Crystal	Space group	Case	Functional	Remark	Result
ferroelectric Pca2_1 HfO2(001) film sandwiched between W(110) electrodes under short-circuit conditions	-	8 cation planes thick, bcc W strained to fit the film, abrupt single-domain model, polarization counted from cubic fluorite, with 1/2 O added and 1/2 H added for each outermost cation at its top interface, polarized toward the top interface	RPBE on r²SCAN+rVV10 geometries	not checked against measurements; includes any change in the interface's reconstruction	stoichiometric-to-hydroxylated interface energy change, referenced to O2 and H2 at 0 K, uncorrected -3.42 eV per OH added
reaction Zr(CH3)* + H* → Zr* + CH4* on Al-terminated D023-ZrAl3(110)	-	-	harmonic transition-state theory on optB88-vdW//rev-vdW-DF2	the same calculation in rev-vdW-DF2 missed its lab check on barriers; the saddle is only one stage's, and another may be higher; a lower minimum lies just before the saddle; DFT didn't follow the whole path	log10(kf/s⁻¹) at 200 °C, per site at unit coverages 5.7; log10(kf/s⁻¹) at 300 °C, per site at unit coverages 6.8; log10(kf/s⁻¹) at 400 °C, per site at unit coverages 7.5
lone Au atom adsorbed on Rh(111) with both in-plane lattice constants expanded by 1.5%	-	-	RPBE	the same calculation in r2SCAN+rVV10 missed its lab check on metal adatoms	adsorption energy relative to the free atom (negative = bound) -2.476 eV
amorphous Ga-Zn oxide (Ga:Zn = 1:1)	-	Ga atom (bonded to 4 O; to 5 O without the defect; 2.91 Å from the defect) at interstitial H (charge -1; as a hydroxyl; nearest metals Zn at 2.4 Å, Zn at 2.5 Å, Ga at 2.6 Å, Zn at 2.7 Å and Ga at 2.9 Å)	HSE06 on r²SCAN geometries	such values missed their lab check; a learned potential made the glass; metals trap two of the electrons; the sign means little, as η is near 1	nuclear quadrupole coupling constant C_Q of ⁷¹Ga 14.8 MHz
HfZrO4	Pc	F on O's site next to La on Hf's site, polar orthorhombic phase, Hf and Zr in alternate (001) planes, charge +1, spin 1/2, on the O site with 1 Hf and 2 Zr at a mean 2.11 Å, about C1 symmetry, nucleus: Zr with 7 O at 2.01 to 2.35 Å, 2.11 Å from the atom with the most spin	HSE06	a lower, rearranged state exists; the isotropic part lacks core polarization	⁹¹Zr anisotropic hyperfine coupling constant b (A∥ = a + 2b) 0.91 MHz
SiO2(101) (α-cristobalite, 4.9 single silanols/nm²)	-	band of the bend of OH bonded to Si (the 2nd highest in wavenumber of 3 such; one mode per cell) at the reacting site after the step O-H* + RuCpEt(CO)2 → O-Ru(C5H5)(CO)2* + C2H6, 1.6 nm² cell	r²SCAN+rVV10	not checked against measurements; the product may have lower forms	infrared intensity I⊥ (per cell, field perpendicular to the surface plane) 9.3 km/mol
germanium	-	Al_Ge-S_Ge pair, at the measured lattice, charge 0, spin 1/2, about C3v symmetry, nucleus: Ge with 4 Ge at 2.45 to 2.46 Å, 2.45 Å from the atom with the most spin, mean of 6 alike	HSE06	the cell is far too small for this state; sensitive to the k-mesh; the isotropic part lacks core polarization	⁷³Ge Fermi contact hyperfine interaction -5.50 MHz; ⁷³Ge dipolar hyperfine constant T (A∥ = a_iso + 2T) -0.43 MHz
copper dialuminide	I4/mcm	isolated 1.12 nm thick (101) slab, 18 atomic layers, both faces Al-terminated and cut 0.34 Å above the next Cu layer, with 4.3 F atoms/nm² adsorbed in an ordered layer on the top face, 300 K, current along [1-1-1]	PBEsol on rescaled r²SCAN geometries	not checked against measurements	G_ball/W 6.74 G₀/nm; ballistic conductance per unit area 0.464 ×10¹⁵ S/m²; ballistic conductance per unit area relative to bulk 0.472; relative conductivity σ/σ_bulk (constant-τ approximation, same τ for both) 0.288
titanium mononitride	Fm-3m	La in solid solution, rich limits set by the pure elements or spontaneous vacancies, ignoring other compounds	optB86b-vdW on r²SCAN geometries	the same calculation in r2SCAN missed its lab check	Ti-rich equilibrium activation enthalpy of diffusion via V_Ti, with its most stable site as the zero of energy 5.77 eV; equilibrium activation energy for diffusion by the Ti vacancy mechanism, relative to its most stable site (N-rich limit) 3.26 eV
substitutional H on an O site in amorphous indium tungsten oxide (In/W = 14/1)	-	Fermi level at the conduction band minimum, against ½O2 and ½H2	r2SCAN	a learned potential made the glass; not checked against measurements; single trapped electrons weren't searched, and may be lower in hybrids; some of its traps are shallow in r2SCAN, and may ionise in a larger cell; at some sites another trap is over 1 eV lower	standard deviation of the formation energy over sites, charge state -1 0.63 eV
orthorhombic Pca2₁ ZrO2	-	(101) film at -1% biaxial strain, uniform polarization reversal with oxygen crossing the cation planes, through Pbcm	HSE06 on r²SCAN+rVV10 geometries	not checked against measurements	polarization switching barrier 156.7 meV per formula unit
Pt(111) (clean surface)	-	surface Pt atom (bonded to 9 Pt, and to N and Ti of the adsorbate; 0.2 Å above the adsorbate-free surface's top heavy atom; one of 2 alike) beside the adsorbed product of the step Ti(NMe2)4 → Ti(NMe2)3* + NMe2*, coverage 0.94 per nm²	r²SCAN+rVV10	the program warned about the relaxation's electronic state; the product may have lower forms	shortest Pt-Pt bond distance 2.73 angstrom; max. Pt-Pt bond distance 2.98 angstrom; Pt–N bond length to the adsorbate 2.16 angstrom; Pt–Ti bond length to the adsorbate 2.69 angstrom
hydroxylated anatase TiO2(001) at a terminal OH coverage of 4.7 nm⁻²	-	F atom (bonded to Mo; F-Mo 1.84 Å; one of 2 alike) of intact adsorbed MoF6, coverage 0.78 per nm²	r²SCAN on r²SCAN+rVV10 geometries	the real surface's full reconstruction is left out; at best metastable, as a reacted form is lower; less sure, as electrons probably drifted into a level that the hole pulls down	net Bader charge of the core-ionized fluorine atom, core-hole charge included 0.06 e; screening electrons gained by the adsorbate with the core hole (Bader count, which overstates charge transfer) 0.36
substitutional Ga on an Hf site near the amorphous HfO2/amorphous InGaZn4O7 interface	-	6.0 Å into the amorphous HfO2 from interface 2, at a site bonded to 6 O	HSE06	one site in one model; this method missed its lab check	Fermi contact coupling of 17O at the atom carrying the most spin, charge state +2 -51.2 MHz
MoCl4 adsorbed on the Mo(321) surface precovered with 10.8 × 10^14 H atoms/cm²	-	1.11 nm² cell	rev-vdW-DF2	an adsorbed state may be short-lived; it may split as it lands	Bader net charge Q_ads -1.47 e; adsorption-induced work function shift Δφ -0.02 eV; ω_max of the adsorbate (harmonic) 293 1/cm
otherwise clean AlN(10-10)	-	reaction OH* + H* → O* + H2(g) (elimination from an adsorbed fragment; the group's H leaves with the other site's H, and its O atom bonds to that site) at two bonded surface atoms (Al-OH and N-H), 1.23 nm² cell	HSE06-D3(BJ)//r²SCAN+rVV10	its k-points omit Γ, so the gap may be too wide	calculated HOMO–LUMO gap of the thin slab before reaction (including surface states) 4.19 eV; vacuum-aligned highest occupied eigenvalue of the initial slab -6.56 eV; lowest unoccupied energy level of the starting slab with respect to vacuum -2.37 eV; calculated thin-slab Eg including surface states after reaction and desorption of any gaseous byproduct 4.22 eV; top of the slab's occupied states referenced to vacuum after the step once any gaseous product has left -6.63 eV; E_LUMO − E_vac of the slab after reaction, with any gaseous byproduct removed -2.41 eV
O interstitial (O_i) near the interface, m-ZrO2(001) on a-SiO2	-	2.4 Å into the monoclinic ZrO2 from interface 1, bonded to 1 O at charge +2, bonded to 1 Si + 1 Zr at charge -2	HSE06	one site in one model; a metastable level; the defect moves or rebonds away from this site; this method missed its lab check	vertical level above the valence band of monoclinic ZrO2, charge +1 to 0 2.80 eV; relaxation energy after the vertical transition from charge +1 to 0 1.74 eV; vertical level above the valence band of monoclinic ZrO2, charge 0 to +1 -0.02 eV; relaxation energy after the vertical transition from charge 0 to +1 1.08 eV; ΔQ between the relaxed geometries of charge states +1 and 0 3.8 amu^½ Å
monoclinic hafnia	P2_1/c	Sr_Hf-Ta_Hf pair, charge -2, spin 1/2, about C1 symmetry, nucleus: Hf with 7 O at 2.07 to 2.26 Å, 3.41 Å from the atom with the most spin	HSE06	hardly checked against measurements for such a metal; the isotropic part lacks core polarization	¹⁷⁷Hf isotropic hyperfine parameter a_iso 8.02 MHz; ¹⁷⁷Hf dipolar HFC A_dip (A∥ = A_iso + 2A_dip) 0.29 MHz
amorphous oxide with a metal composition of In:Ga:Zn = 5:1:3	-	O atom (bonded to 1 In and 3 Zn; 3.59 Å from the defect) at an O vacancy with one H 3.7 Å away (charge +1; as H on metal; the missing O was bonded to 3 In and 1 Zn; the metals nearest to the vacant site are Zn at 1.6 Å, In at 2.1 Å, In at 2.6 Å, Zn at 3.0 Å and In at 3.0 Å)	r2SCAN	not checked against measurements; a learned potential made the glass; without the cell's charged background, about 0.2 eV higher per unit of positive charge; with the core hole its sign may differ	initial-state O 1s binding energy relative to the average for oxygen in the defect-free film -0.12 eV; initial-state ΔBE(O 1s) vs. the same atom without the defect -0.35 eV
β-silicon nitride	P6_3/m	O_N-V_N pair, on the N site with 3 Si neighbours at a mean 1.73 Å and the N site with 3 Si neighbours at a mean 1.74 Å, net spin 1 μB at charge +1 and 0 μB at charge 0	r2SCAN	one charge is never the lowest (negative U); such values missed their lab check	emission FWHM at 0 K for electron capture in charge state +1 0.62 eV
Si-O bond of Si(OH)3-OC2H5 (model cluster of deposited SiO2) cleaved in water by HF	-	3 further explicit waters, etchant at 1 mol/L, an alternative to the lowest path found, associative path	ωB97M-V/C-PCM//B3LYP-D4	this method missed its lab check	Gibbs free energy barrier at 25 °C (largest rise from the reactants or any preceding minimum) 73.5 kJ/mol
amorphous oxide with a metal composition of In:Ga:Zn = 4:2:3	-	In atom (bonded to 6 O; 2.52 Å from the defect) at an O vacancy with one H 2.2 Å away (charge -1; as H on metal; the missing O was bonded to 2 In and 2 Ga; the metals nearest to the vacant site are In at 1.5 Å, Zn at 1.7 Å, In at 2.3 Å, Ga at 2.8 Å and Ga at 3.7 Å)	HSE06 on r²SCAN geometries	such values missed their lab check, which had only other elements; a learned potential made the glass; metals trap two of the electrons, and in HSE06 such forms are almost never as stable as charge +1	¹¹⁵In NMR quadrupolar coupling parameter C_Q -146 MHz
amorphous oxide with a metal composition of In:Ga:Zn = 2:1:1	-	O atom (bonded to 2 In and 2 Zn; 3.09 Å from the defect) at an O vacancy holding one H (charge -1; as H on metal; the missing O was bonded to 2 In and 1 Ga; nearest metals In at 2.0 Å, In at 2.1 Å, Ga at 2.1 Å, Zn at 2.7 Å and Zn at 3.2 Å)	r2SCAN	not checked against measurements; a learned potential made the glass; it may ionize in a larger cell; metals trap two of the electrons, and in HSE06 such forms are almost never as stable as charge +1; without the cell's charged background, about 0.2 eV higher per unit of positive charge; with the core hole its sign may differ	initial-state O 1s binding energy relative to the average for oxygen in the defect-free film 0.30 eV; initial-state ΔBE(O 1s) vs. the same atom without the defect 0.24 eV
amorphous In-Ga-Zn oxide (In:Ga:Zn = 1:4:1)	-	In atom (bonded to 6 O at 2.09 to 2.33 Å), defect-free, quenched sample 5	HSE06 on r²SCAN geometries	such values missed their lab check, which had only other elements; a learned potential made the glass; the sign means little, as η is near 1	¹¹⁵In NMR quadrupolar coupling parameter C_Q -171 MHz
a Se vacancy with added O near the interface of amorphous Al2O3 on monolayer WSe2	-	1.6 Å into the monolayer WSe2 from interface 1	HSE06+D3(BJ)	one site in one model; shallow levels aren't counted; includes a wider rearrangement of the stack	q_stable at EF = EV(monolayer WSe2) 0.00 e; ground-state defect charge q with εF at the monolayer WSe2 conduction-band minimum -2 e
amorphous oxide of In and Zn in the atomic ratio 1:1	-	Zn atom (neighbours O at 1.88, 1.90 and 1.95 Å; nearest metal In at 3.02 Å; 4.5 Å from the defect) at an O vacancy holding one H (charge 0; as H on metal; the missing O was bonded to 3 In; nearest metals In at 2.0 Å, In at 2.3 Å, Zn at 2.8 Å, In at 2.8 Å and Zn at 3.2 Å)	LAK on r²SCAN geometries	not checked against measurements; a learned potential made the glass; it may ionize in a larger cell; the isotropic part lacks core polarization; this form is never the stable one in HSE06	isotropic HFCC of ⁶⁷Zn 27.8 MHz; smallest-magnitude principal value of the ⁶⁷Zn hyperfine tensor 20.1 MHz; principal value of A(⁶⁷Zn) with the second-largest magnitude 23.5 MHz; largest-magnitude principal value of the ⁶⁷Zn hyperfine tensor 39.7 MHz
reaction 5 TaI5(g) + 6 NH3(g) → Ta5N6(s) + 9 H2(g) + 25/2 I2(g)	-	-	optB88-vdW//rev-vdW-DF2	this method missed its lab check, putting depositions too far uphill	E_elec(products) − E_elec(reactants) 8.33 eV; thermodynamic driving force as ΔG of reaction at 200 °C, each gas at 1 bar 1.03 eV; thermodynamic driving force as ΔG of reaction at 300 °C, each gas at 1 bar -0.05 eV; thermodynamic driving force as ΔG of reaction at 400 °C, each gas at 1 bar -1.14 eV
step CH3CH2OH* → CH3CH2O* + H* on hfac-precovered Ir(111) (1.9 hfac/nm²)	-	1.61 nm² cell, hfac: hexafluoroacetylacetonate	RPBE//rev-vdW-DF2	-	Ea of the reverse step, with the products adsorbed apart as the reference 0.32 eV
substitutional Mn on Al sites at the RuAl(110)/TiN(111) interface (N-terminated TiN)	-	one solute atom per 1.64 nm², matched at 13:21 surface cells, rotated by 11.3°, TiN strained by 1.7% and -1.2%	r2SCAN	not checked against measurements; an idealized interface, with no sites tried inside the TiN; the host has moments that may be an artifact	E_seg^surf for solute left on TiN after separation (reference: substitutional site in bulk RuAl, negative if bound) 0.49 eV
substitutional F at the O site in amorphous InGaZnO4	-	mean over sites	r2SCAN	a learned potential made the glass; not checked against measurements; some of the neutral vacancies are shallow in r2SCAN, and may ionise in a larger cell	Fermi level, counted upwards from the conduction band minimum, at which the ion takes two electrons and parts into a neutral O vacancy and a distant ion (charge +1) 0.77 eV
CoCp(CO)2 adsorbed on a free monolayer of MoS2, with one top S in 16 missing	-	coverage 0.72 per nm², intact	r²SCAN+rVV10	not checked against measurements; at best metastable, as a reacted form is lower in r2SCAN+rVV10	energy of adsorption, negative when adsorption is favorable -0.60 eV
orthorhombic (Pca2_1) Hf0.5Zr0.5O2(001) ferroelectric capacitor with Ta-terminated TaN(111) electrodes at zero bias	-	8 cation planes thick, ordered alloy, rock-salt TaN strained to fit the film, abrupt single-domain model, polarization counted from cubic fluorite, with 1 O removed for each outermost cation at its top interface, polarized away from the top interface	RPBE on r²SCAN+rVV10 geometries	the same calculation in HSE06 missed its lab check	electron injection barrier at the electrode from which the polarization points away 1.34 eV; n-type Schottky barrier with polarisation pointing towards the interface 1.67 eV; Φp (P pointing away from the interface) 2.82 eV; p-type Schottky barrier with polarisation pointing towards the interface 2.50 eV